Calculated properties

* low-cristobalite SiO2(101) (single-silanol coverage: 4.9 nm⁻²), band of the symmetric Al-C stretch of CH3 bonded to Al (the lower in wavenumber of 2 such; one mode per cell) at the reacting site after the step O-SiMe3* + Al2Me6 → O-Al2Me5* + SiMe4 (earlier: SiMe3(NMe2) binds at O-H and loses NMe2 as HNMe2), 1.6 nm² cell: rev-vdW-DF2 (remark: the product may have lower forms) mean length of the bonds involved in the stretch 1.970 Å